{"formula": "RbCa2PuCl8", "sg": "#10", "xc": "r2SCAN+U", "μ_0M_s [T]": 0.16}
{"formula": "Ga6Cr4Se15", "sg": "Cm", "xc": "r2SCAN", "μ_0M_s [T]": 0.24}